First-principles data

According to ωB97X-D3(BJ), the gas-phase oxidative addition Pt(CH3)2(CO)2 + CH4 → PtH(CH3)3(CO)2 (remark: the path may end in a higher isomer of the product) has an entropy of reaction at 298 K and 1 bar of -142.4 J/(mol K) and a reaction zero-point energy change ΔE_ZPE of 5.0 kJ/mol.
According to ωB97X-D3(BJ), the gas-phase protolysis Pt(MeCp)(CH3)I2 + HI → Pt(MeCp)I3 + CH4 has an entropy of reaction at 298 K and 1 bar of -11.5 J/(mol K) and a reaction zero-point energy change ΔE_ZPE of 6.4 kJ/mol.
According to ωB97X-D3(BJ), the gas-phase oxidative addition Rh(C₂H₄)₂(acac) + CH₄ → RhH(C₂H₄)₂(acac)(CH₃) (acac: acetylacetonate) (remark: a species has a lower, rearranged form) has an entropy of reaction at 298 K and 1 bar of -119.6 J/(mol K) and a reaction zero-point energy change ΔE_ZPE of 1.5 kJ/mol.
At the PBE0-D3(BJ) level, the gas-phase reaction Rh(OAc)3 + H2 → RhH(OAc)2 + AcOH (remark: not checked against measurements) shows a reaction entropy at 298 K and 1 bar of 74 J/(mol K).
According to ωB97X-D3(BJ), the gas-phase insertion pathway from Ta(CH₃)₃Cl₂ + SiHCl to Ta(SiHClCH₃)(CH₃)₂Cl₂ has an entropy of reaction at 298 K and 1 bar of -167.9 J/(mol K) and a reaction zero-point energy change ΔE_ZPE of 14.0 kJ/mol.
According to ωB97X-D3(BJ), the gas-phase silylation Co(acac)2 + Si2H6 → Co(SiH3)(acac) + SiH3OC(CH3)(CHC(CH3)(O)) (acac: acetylacetonate) has an entropy of reaction at 298 K and 1 bar of 41.9 J/(mol K) and a reaction zero-point energy change ΔE_ZPE of 3.2 kJ/mol.
According to ωB97X-D3(BJ), the gas-phase abstraction Ru(MeCp)2 + H → Ru(cyclo[C(CH2)CHCHCHCH])(MeCp) + H2 has an entropy of reaction at 298 K and 1 bar of 24.4 J/(mol K) and a reaction zero-point energy change ΔE_ZPE of -10.1 kJ/mol.
At the ωB97X-D3(BJ) level, the gas-phase protolysis In(OH)2Cl + H2O → In(OH)3 + HCl shows an entropy of reaction at 298 K and 1 bar of -7.8 J/(mol K) and a reaction zero-point energy change ΔE_ZPE of -6.9 kJ/mol.
At the ωB97X-D3(BJ) level, the gas-phase oxidative-addition pathway from RuCl₄ + N₂H₄ to Ru(NH₂)₂Cl₄ (remark: a ground state's spin is unsure; spin-contaminated; a species has a lower, rearranged form; the path may end in a higher isomer of the product) shows an entropy of reaction at 298 K and 1 bar of -148.9 J/(mol K) and a reaction zero-point energy change ΔE_ZPE of -5.1 kJ/mol.
According to ωB97X-D3(BJ), the gas-phase protonolysis MoOCl₃ + (CH₃)₂NNH₂ → MoO(CH₃N(CH₃)NH)Cl₂ + HCl has an entropy of reaction at 298 K and 1 bar of -49.7 J/(mol K) and a reaction zero-point energy change ΔE_ZPE of -8.8 kJ/mol.
According to ωB97X-D3(BJ), the gas-phase ligand-exchange reaction TiHF₃ + BH₃ → TiH₂F₂ + BH₂F has an entropy of reaction at 298 K and 1 bar of 17.5 J/(mol K) and a reaction zero-point energy change ΔE_ZPE of -0.9 kJ/mol.
According to ωB97X-D3(BJ), the vapor-phase conversion of TaI₅ to Ta(CH₃CH(CH₃)O)I4 by protonolysis with CH₃CH(CH₃)OH (byproduct HI) has an entropy of reaction at 298 K and 1 bar of -21.5 J/(mol K) and a reaction zero-point energy change ΔE_ZPE of -11.9 kJ/mol.
According to ωB97X-D3(BJ), the bimolecular gas-phase O-transfer step from RhH(CO)₃ + N₂O to RhH(O)(CO)₃ + N₂ (remark: a species has a lower, rearranged form) has an entropy of reaction at 298 K and 1 bar of 2.7 J/(mol K) and a reaction zero-point energy change ΔE_ZPE of -6.3 kJ/mol.
According to ωB97X-D3(BJ), the gas-phase insertion pathway from IrCl₃ + SiF₂ to Ir(SiClF₂)Cl₂ has an entropy of reaction at 298 K and 1 bar of -165.6 J/(mol K) and a reaction zero-point energy change ΔE_ZPE of 8.5 kJ/mol.
According to ωB97X-D3(BJ), the gas-phase ligand exchange Rh(C2H4)2Cp + Al(CH3)3 → Rh(C2H4)2(CH3) + Al(CH3)2Cp has an entropy of reaction at 298 K and 1 bar of 6.1 J/(mol K).
According to ωB97X-D3(BJ), the gas-phase ligand-exchange reaction IrF₆ + In(CH₃)₃ → Ir(CH₃)F₅ + In(CH₃)₂F has an entropy of reaction at 298 K and 1 bar of 23.3 J/(mol K) and a reaction zero-point energy change ΔE_ZPE of 2.2 kJ/mol.
At the ωB97X-D3(BJ) level, the vapor-phase conversion of GaF₃ to Ga((CH₃)₃CNH)F₂ by protonolysis with (CH₃)₃CNH₂ (byproduct HF) shows an entropy of reaction at 298 K and 1 bar of -10.3 J/(mol K) and a reaction zero-point energy change ΔE_ZPE of -7.8 kJ/mol.
At the ωB97X-D3(BJ) level, the gas-phase formation of Re(SiH₃)Cl₄ and HCl from ReCl₅ and SiH₄ by silylation shows an entropy of reaction at 298 K and 1 bar of 24.5 J/(mol K) and a reaction zero-point energy change ΔE_ZPE of -2.7 kJ/mol.
At the ωB97X-D3(BJ) level, the gas-phase protolysis RhCl3 + CH3CH2OH → Rh(CH3CH2O)Cl2 + HCl (remark: a ground state's spin is unsure) shows an entropy of reaction at 298 K and 1 bar of -17.9 J/(mol K) and a reaction zero-point energy change ΔE_ZPE of -9.7 kJ/mol.
According to ωB97X-D3(BJ), the vapour-phase ligand metathesis SiH₂(CH₃)(N(CH₃)₂) + SiH₄ → SiH₃N(CH₃)₂ + SiH₃CH₃ has an entropy of reaction at 298 K and 1 bar of 17.1 J/(mol K) and a reaction zero-point energy change ΔE_ZPE of 2.5 kJ/mol.
According to ωB97X-D3(BJ), Mo(OH)Cl₄ + H₂O → Mo(OH)₂Cl₃ + HCl (gas-phase protonolysis) has an entropy of reaction at 298 K and 1 bar of -9.1 J/(mol K) and a reaction zero-point energy change ΔE_ZPE of -5.0 kJ/mol.
According to ωB97X-D3(BJ), the gas-phase reaction Hf(CH3O)(MeCp)2(CH3) + cyclo[OSiH2OSiH2OSiH2] → Hf(OSiH2OSiH2OSiH2CH3)(CH3O)(MeCp)2 (second reactant: a molecular model of a siloxane ring of three Si; surface modeled: silica) has an entropy of reaction at 298 K and 1 bar of -169.1 J/(mol K) and a reaction zero-point energy change ΔE_ZPE of 4.1 kJ/mol.
At the ωB97X-D3(BJ) (ωB97X-V for some structures) level, the gas-phase reaction Ru(C2H5)Cp(CO)2 + SiH(OSiH3)3 → RuH(C2H5)(CO)2 + Si(OSiH3)3(cyclo[CHCHCHCHCH]) (second reactant: a molecular model of a hydride; surface modeled: silica) shows an entropy of reaction at 298 K and 1 bar of 14.2 J/(mol K) and a reaction zero-point energy change ΔE_ZPE of -8.8 kJ/mol.
At the ωB97X-D3(BJ) level, the gas-phase silylation Ta((CH₃)₃CN)(N(CH₃)₂)3 + SiHCl₃ → Ta((CH₃)₃CN)(N(CH₃)₂)2(SiCl₃) + HN(CH₃)₂ shows an entropy of reaction at 298 K and 1 bar of 21.4 J/(mol K) and a reaction zero-point energy change ΔE_ZPE of 7.7 kJ/mol.
At the ωB97X-D3(BJ) level, the gas-phase reaction MoO2(acac)2 + SiH3NHSiH3 → MoO(N(SiH3)2)(acac)2(OH) (second reactant: a molecular model of an imide bridge; surface modeled: silicon nitride; acac: acetylacetonate) shows an entropy of reaction at 298 K and 1 bar of -197.1 J/(mol K) and a reaction zero-point energy change ΔE_ZPE of 3.4 kJ/mol.
According to ωB97X-D3(BJ), the gas-phase formation of CrO₂(SiCl₃)Cl and SiCl₄ from CrO₂Cl₂ and Si₂Cl₆ by silylation (remark: a species has a lower, rearranged form) has an entropy of reaction at 298 K and 1 bar of 6.0 J/(mol K) and a reaction zero-point energy change ΔE_ZPE of -1.1 kJ/mol.
At the ωB97X-D3(BJ) level, the gas-phase reaction of WCl₆ with Al(N(CH₃)₂)3 giving W(N(CH₃)₂)Cl₅ and Al(N(CH₃)₂)2Cl by ligand exchange shows an entropy of reaction at 298 K and 1 bar of 33.4 J/(mol K) and a reaction zero-point energy change ΔE_ZPE of 2.2 kJ/mol.
According to ωB97X-D3(BJ), the gas-phase ligand-exchange reaction WH₂Cl₃ + SiH₄ → WH₃Cl₂ + SiH₃Cl (remark: a structure keeps a stray imaginary mode) has an entropy of reaction at 298 K and 1 bar of 4.5 J/(mol K) and a reaction zero-point energy change ΔE_ZPE of 2.8 kJ/mol.
At the ωB97X-D3(BJ) level, the gas-phase oxidative-addition pathway from Pt(CH₃)₂(CO) + HI to PtH(CH₃)₂I(CO) (remark: a species has a lower, rearranged form) shows an entropy of reaction at 298 K and 1 bar of -145.4 J/(mol K) and a reaction zero-point energy change ΔE_ZPE of 13.6 kJ/mol.